{"compound": "(010) orthorhombic In2IrLa surface", "space_group": "#63", "system": "d_slab = 10.2 Å", "method": "DFT (r2SCAN)", "mean distance to the nearest neighbour [Å]": 2.856, "distance between the film's outermost nuclei [Å]": 8.550, "shortest distance between two atoms [Å]": 2.770}
{"compound": "(10-10) hexagonal Al2Sc surface", "space_group": "#194", "system": "d_slab = 9.2 Å", "observed": "bulk Al2Sc (C15 (Cu2Mg type), Fd-3m): band gap = 0 eV (a metal, no gap)", "method": "MVS", "computed band gap [eV]": 0.00}
{"compound": "CaY3", "space_group": "P-6m2", "system": "(11-20) surface, 3.6 Å film", "method": "HISS", "computed band gap [eV]": 0.00}
{"compound": "(10-10) trigonal NbTaN surface", "space_group": "#164", "system": "d_slab = 10.7 Å", "method": "DFT (r2SCAN)", "work function [eV]": 3.85}
{"compound": "(010) orthorhombic ZnCdS2 surface", "space_group": "#26", "system": "d_slab = 20.6 Å", "method": "BEEF-vdW", "computed band gap [eV]": 1.74}
{"compound": "(11-20) rhombohedral HgCd4STe4 surface", "space_group": "#160", "system": "d_slab = 6.8 Å", "method": "PET-OMAD-S (machine-learned potential)", "surface energy [J/m²]": 0.24}
{"compound": "monoclinic CrTa2S6", "space_group": "#12", "system": "neutral S-site vacancy (next to 2 Cr and 1 Ta), vs. pure elements, 36 atoms/cell", "method": "r²SCAN+rVV10", "defect formation energy [eV]": 2.68}
{"compound": "zircon (ZrSiO4)", "system": "substitutional Rh on the Zr site, 1 out of 6", "method": "DFT (r2SCAN)", "remark": "doubtful: the moment doesn't fit the electron count, so bands are partly filled on this k-mesh", "net spin moment of the cell [μB]": 3.222, "largest spin moment on one atom [μB]": 1.881}
{"compound": "tetragonal lithium hexafluoroplatinate(IV)", "space_group": "#136", "system": "neutral F-site vacancy (site 1 of 2), 36-atom supercell", "method": "hybrid DFT (HSE06)", "computed widest gap near the Fermi level [eV]": 3.285, "computed gap between filled and empty levels [eV]": 3.285, "net spin moment of the cell [μB]": 1, "largest spin moment on one atom [μB]": 0.672}
{"compound": "MgLaAu4Zn2", "space_group": "R-3m", "system": "(10-10) surface, 3.9 Å film", "method": "DFT (r2SCAN)", "mean distance to the nearest neighbour [Å]": 2.700, "distance between the film's outermost nuclei [Å]": 4.418, "shortest distance between two atoms [Å]": 2.603}
{"compound": "HgZn6Te7", "space_group": "P1", "system": "I substituting for Te (site 1 of 7), 1 in 14", "method": "DFT (PBEsol)", "substitution energy [eV]": 0.62}
{"compound": "(001) tetragonal AlNi8 surface", "space_group": "#139", "system": "d_slab = 5.2 Å", "method": "hybrid DFT (HSE06)", "remark": "doubtful: the run may have ended in a false, metastable or unconverged electronic or spin state", "density of states within about 0.2 eV of the Fermi level [states/eV per atom]": 0.193, "spin polarisation near the Fermi level [%]": -0.81, "largest spin moment on one atom [μB]": 1.050}